r²SCAN predicts that an O atom (bonded to 2 In and 2 Zn; 2.89 Å from the defect) at interstitial H (charge +1; as a hydroxyl; nearest metals Zn at 2.4 Å, In at 2.6 Å, Ga at 2.6 Å, In at 2.8 Å and In at 2.9 Å) in amorphous InGaZnO4 (cooled at 270 K/ps) (remark: not checked against measurements; a learned potential made the glass; without the cell's charged background, about 0.2 eV higher per unit of positive charge; with the core hole its sign may differ) has an initial-state O 1s binding-energy shift (relative to its element's mean in the defect-free film) of 0.06 eV and an initial-state O 1s binding-energy shift (relative to the same atom without the defect) of 0.13 eV.